ωB97M-V//ωB97X-D3(BJ) run on gaseous Sn(NH2)2, name: diamidotin finished: Sn 5p share of the extra electron's orbital in the relaxed anion = 88 %, N 2p share of the extra electron's orbital in the relaxed anion = 7 %, root-mean-square radius of the extra electron's orbital in the relaxed anion = 2.3 Å
ωB97M-V//ωB97X-D3(BJ) run on gaseous SnS, name: tin monosulfide finished: Sn 5p share of the extra electron's orbital in the relaxed anion = 78 %, S 3p share of the extra electron's orbital in the relaxed anion = 19 %, root-mean-square radius of the extra electron's orbital in the relaxed anion = 2.3 Å
ωB97M-V//ωB97X-D3(BJ) run on gaseous SnH2Ph, name: dihydrido(phenyl)tin finished: Sn 5p share of the extra electron's orbital in the relaxed anion = 61 %, Sn 5s share of the extra electron's orbital in the relaxed anion = 20 %, H 1s share of the extra electron's orbital in the relaxed anion = 10 %, C 2p share of the extra electron's orbital in the relaxed anion = 7 %, root-mean-square radius of the extra electron's orbital in the relaxed anion = 2.0 Å
ωB97M-V//ωB97X-D3(BJ) run on gaseous SnH(OMe)2, name: hydridodimethoxotin finished: Sn 5p share of the extra electron's orbital in the relaxed anion = 51 %, Sn 5s share of the extra electron's orbital in the relaxed anion = 24 %, H 1s share of the extra electron's orbital in the relaxed anion = 16 %, O 2p share of the extra electron's orbital in the relaxed anion = 5 %, root-mean-square radius of the extra electron's orbital in the relaxed anion = 1.9 Å
ωB97M-V//ωB97X-D3(BJ) run on gaseous SnI, name: tin monoiodide finished: Sn 5p share of the extra electron's orbital in the relaxed anion = 92 %, I 5p share of the extra electron's orbital in the relaxed anion = 7 %, root-mean-square radius of the extra electron's orbital in the relaxed anion = 2.1 Å
ωB97M-V//ωB97X-D3(BJ) run on gaseous Sn(hmds)2, name: bis(bis(trimethylsilyl)amido)tin finished: Sn 5p share of the extra electron's orbital in the relaxed anion = 89 %, N 2p share of the extra electron's orbital in the relaxed anion = 4 %, root-mean-square radius of the extra electron's orbital in the relaxed anion = 2.1 Å
ωB97M-V//ωB97X-D3(BJ) run on gaseous SnH(NMe2)2, name: bis(dimethylamido)hydridotin finished: Sn 5p share of the extra electron's orbital in the relaxed anion = 35 %, N 2p share of the extra electron's orbital in the relaxed anion = 33 %, Sn 5s share of the extra electron's orbital in the relaxed anion = 15 %, H 1s share of the extra electron's orbital in the relaxed anion = 13 %, root-mean-square radius of the extra electron's orbital in the relaxed anion = 2.2 Å
ωB97M-V//ωB97X-D3(BJ) run on gaseous SnMeBr2, name: dibromo(methyl)tin finished: Sn 5p share of the extra electron's orbital in the relaxed anion = 33 %, Sn 5s share of the extra electron's orbital in the relaxed anion = 24 %, Br 4p share of the extra electron's orbital in the relaxed anion = 22 %, C 2p share of the extra electron's orbital in the relaxed anion = 15 %, root-mean-square radius of the extra electron's orbital in the relaxed anion = 2.2 Å
ωB97M-V//ωB97X-D3(BJ) run on gaseous Sn(OMe)2, name: dimethoxotin finished: Sn 5p share of the extra electron's orbital in the relaxed anion = 92 %, O 2p share of the extra electron's orbital in the relaxed anion = 5 %, root-mean-square radius of the extra electron's orbital in the relaxed anion = 2.2 Å
ωB97M-V//ωB97X-D3(BJ) run on gaseous SnH3(CF3), name: trihydrido(trifluoromethyl)tin finished: Sn 5p share of the extra electron's orbital in the relaxed anion = 40 %, H 1s share of the extra electron's orbital in the relaxed anion = 18 %, Sn 5s share of the extra electron's orbital in the relaxed anion = 16 %, C 2s share of the extra electron's orbital in the relaxed anion = 9 %, C 2p share of the extra electron's orbital in the relaxed anion = 6 %, F 2p share of the extra electron's orbital in the relaxed anion = 4 %
ωB97M-V//ωB97X-D3(BJ) run on gaseous SnMe2(OH), name: hydroxodimethyltin finished: Sn 5p share of the extra electron's orbital in the relaxed anion = 48 %, Sn 5s share of the extra electron's orbital in the relaxed anion = 24 %, C 2p share of the extra electron's orbital in the relaxed anion = 16 %, H 1s share of the extra electron's orbital in the relaxed anion = 6 %, root-mean-square radius of the extra electron's orbital in the relaxed anion = 2.0 Å
ωB97M-V//ωB97X-D3(BJ) run on gaseous Sn(NEtMe)2, name: bis(ethylmethylamido)tin finished: Sn 5p share of the extra electron's orbital in the relaxed anion = 86 %, N 2p share of the extra electron's orbital in the relaxed anion = 8 %, root-mean-square radius of the extra electron's orbital in the relaxed anion = 2.4 Å